Calculated properties

Task: estimate the r2SCAN+D3(BJ) result for Cl substituting for Te (site 3 of 6) in WMoSTe3 (space group Pm) (1 in 12).
Answer: lattice constant a 6.242 Å, b-axis lattice constant 3.364 Å, unit cell dimension c 13.68 Å, average of the 3 shortest interatomic distances from the doping site 2.453 Å and volumetric strain based on volume per atom -1.411 %

Q: What does DFT (r2SCAN) give for orthorhombic strontium magnesium titanium oxide SrMg2Ti2O7 (space group Imm2)?
A: The lattice constant a is 3.958 Å, the b-axis lattice constant is 16.51 Å and the unit cell dimension c is 4.073 Å.

Task: estimate the DFT (r2SCAN) result for trigonal iridium bismuth oxide Ir2BiO6 (space group P-31m) (remark: not the ground state).
Answer: lattice constant a 5.275 Å and unit cell dimension c 4.788 Å

Q: What does DFT (r2SCAN) give for Cr_V in tetragonal intermetallic VMo7 (space group P4/mmm) (1/4 substitution)?
A: The lattice constant a is 4.421 Å, the unit cell dimension c is 6.254 Å, the average of the 8 shortest interatomic distances from the doping site is 2.685 Å and the volumetric strain based on volume per atom is -0.244 %.

Q: What does DFT (r2SCAN) give for Cd_Sn (site 1 of 2) in orthorhombic intermetallic Ni8AgCu4Sn3 (space group Pmmm) (1/6 substitution)?
A: The lattice constant a is 3.839 Å, the b-axis lattice constant is 6.928 Å, the unit cell dimension c is 7.661 Å, the average of the 12 shortest interatomic distances from the doping site is 2.634 Å and the volumetric strain based on volume per atom is -0.189 %.

Task: estimate the DFT (r2SCAN) result for tetragonal intermetallic Co3Ni4Al7 (space group P4mm).
Answer: lattice constant a 2.827 Å and unit cell dimension c 20.16 Å

Task: estimate the DFT (r2SCAN) result for Hf substituting for Ti (site 2 of 2) in Al4Ti3C6 (space group R-3m) (1 in 12).
Answer: lattice constant a 3.223 Å, unit cell dimension c 47.24 Å, average of the 6 shortest interatomic distances from the doping site 2.286 Å and volumetric strain based on volume per atom 0.924 %

Task: estimate the r2SCAN+D3(BJ) result for H_O in hexagonal HgO (doped with 8.33% hydrogen).
Answer: lattice constant a 3.570 Å, unit cell dimension c 8.816 Å, average of the 2 shortest interatomic distances from the doping site 1.788 Å and volumetric strain based on volume per atom -0.474 %

Task: estimate the DFT (r2SCAN) result for Ir8Rh2Co (space group C2/m).
Answer: lattice constant a 13.74 Å, b-axis lattice constant 3.815 Å, unit cell dimension c 6.026 Å, ρ 19.63 g/cc, mean NN distance 2.673 Å and β (conventional cell) 105.2 °

Q: What does DFT (r2SCAN) give for S substituting for P (9-fold site) in CaRu6P4 (space group P-6m2) (1 in 12)?
A: The lattice constant a is 6.933 Å, the unit cell dimension c is 3.678 Å, the average of the 9 shortest interatomic distances from the doping site is 2.434 Å and the volumetric strain based on volume per atom is 0.014 %.

Task: estimate the DFT (r2SCAN) result for hexagonal Ti3SiN2 (space group P6_3/mmc).
Answer: lattice constant a 2.971 Å and unit cell dimension c 17.75 Å

Task: estimate the DFT (r2SCAN) result for F_N (next to 6 V) in rhombohedral zirconium titanium vanadium nitride ZrTi2V2N5 (space group R-3m) (1/20 substitution) (remark: doubtful).
Answer: lattice constant a 3.031 Å, unit cell dimension c 37.08 Å, average of the 6 shortest interatomic distances from the doping site 2.325 Å and volumetric strain based on volume per atom 2.207 %